Computed values

- hydroxylated monoclinic HfO2(-111) surface (2.3 terminal OH/nm², 2.3 bridging OH/nm²), surface Hf atom (bonded to 6 O, and to Cl of the adsorbate; 1.6 Å below the adsorbate-free surface's top heavy atom; one of 2 alike) beside intact adsorbed TaCl5, adsorbed at a surface density of 0.76 × 10¹⁴ per cm²: PBEsol ΔSCF on r2SCAN+rVV10 geometries (remark: its lab check passed, but had no case like this; its calibration, in a metal, may not carry over; a bond of the surface opens; less sure for a transition metal in a compound) Hf 4f7/2 core-electron binding energy (CEBE) from the adsorbate-free substrate's vacuum level on a scale anchored to one measured line 21.15 eV